| formula | case | theory | remark | result |
|---|---|---|---|---|
| α-cristobalite SiO2(101) with 4.9 NH2 per nm² | band of the N-H stretch of NH bonded to Hf and Si (one mode per cell) at the reacting site after the step N-H* + Hf(NEtMe)4 → N-Hf(NEtMe)3* + HNEtMe, 1.6 nm² cell | PBEsol | one of several forms of this termination; the product may have lower forms | mean length of the bonds involved in the stretch 1.029 Å |
| hydroxylated α-Al₂O₃(0001) with a bridging OH density of 15.3 nm⁻² | band of the O-H stretch of hydrogen-bonded OH bonded to two Al (the 2nd highest in wavenumber of 4 such; 3 modes per cell) at the reacting site before the step O-H* + O-MoF5* → (O)2MoF4* + HF (earlier: MoF6 binds at O-H and loses F as HF), supercell cross-section 1.4 nm² | r2SCAN+rVV10 | - | mean length of the bonds involved in the stretch 0.962 Å; k∥ (Cartesian, interatomic, along the bond) 48.6 eV/Å²; H-bond contact distance between H and F 1.92 Å |
| bare p(2x2) Si(100) slab with buckled Si–Si dimers | band of the antisymmetric N-C stretch of CH3 bonded to N (mixed with the skeletal bend at Si bonded to N and three Si; rock of CH3 bonded to N; one mode per cell) at the reacting site after the step SiMe3(NMe2) → SiMe3* + NMe2*, supercell cross-section 1.2 nm² | r2SCAN+rVV10 | the product may have lower forms | mean length of the bonds involved in the stretch 1.451 Å; k∥ (Cartesian, interatomic, along the bond) 20.6 eV/Å²; band composition (share of the assigned motion) 60 % |
| β-Si3N4(0001) with 6.0 F and 6.0 NH per nm² | band of the Si-F stretch of F bonded to Si (mixed with the motion of the slab's own bonds; 9 modes per cell), supercell cross-section 1.5 nm² | rev-vdW-DF2 | - | mean length of the bonds involved in the stretch 1.614 Å |
| HfO₂(001) (monoclinic, hydroxylated, 7.6 bridging OH/nm²) | band of the antisymmetric Hf-O stretch of O bonded to three Hf (mixed with the skeletal bend at Hf bonded to seven O; the 3rd highest in wavenumber of 3 such; one mode per cell) at the reacting site after the step O-H* + HfCl4 → O-HfCl3* + HCl, supercell cross-section 1.1 nm² | rev-vdW-DF2 | the product may have lower forms | mean length of the bonds involved in the stretch 2.100 Å |
| adsorbate-free Ge(001)-(2x1) | band of the antisymmetric Si-H stretch of SiH3 bonded to Si (one mode per cell) at the reacting site after the step Si2H6(g) → Si2H5* + H* (at neighbouring atoms of two dimers in one row (bare Ge and bare Ge)), supercell cross-section 2.6 nm² | rev-vdW-DF2 | the product may have lower forms | mean length of the bonds involved in the stretch 1.496 Å |
| AlN(0001), with OH on three in four of the top Al atoms and H2O on the rest | band of the O-H stretch of OH bonded to Al (2 modes per cell), 1.0 nm² cell | rev-vdW-DF2 | the slab has an unscreened polarization field | mean length of the bonds involved in the stretch 0.974 Å |
| clean AlAs(110) | band of the C-C stretch of CH3 bonded to C (mixed with the rock of CH3 bonded to C; one mode per cell) at the reacting site after the step AsH2C(CH3)3(g) → AsHC(CH3)3* + H* (at two bonded surface atoms (bare Al and bare As)), supercell cross-section 1.4 nm² | r2SCAN+rVV10 | the product may have lower forms | mean length of the bonds involved in the stretch 1.524 Å; k∥ (Cartesian, interatomic, along the bond) 17.4 eV/Å²; band composition (share of the assigned motion) 60 % |
| bare Ru(0001) | band of the antisymmetric Si-C stretch of CH3 bonded to Ru and Si (one mode per cell) at the reacting site before the step Cl* + SiMe3* → SiMe3Cl (earlier: SiMe3Cl dissociates at its bond to Cl), 1.0 nm² cell | rev-vdW-DF2 | - | mean length of the bonds involved in the stretch 1.931 Å |
| Si₀.₅Ge₀.₅(100)-(2×1):H (one H bonded to each dimer atom) | band of the symmetric Si-C stretch of CH3 bonded to Si (one mode per cell) at the reacting site after the step Si-H* + SiMe3(NMe2) → Si-SiMe3* + HNMe2, supercell cross-section 1.2 nm² | PBEsol | one random arrangement of the alloy; the product may have lower forms | mean length of the bonds involved in the stretch 1.877 Å |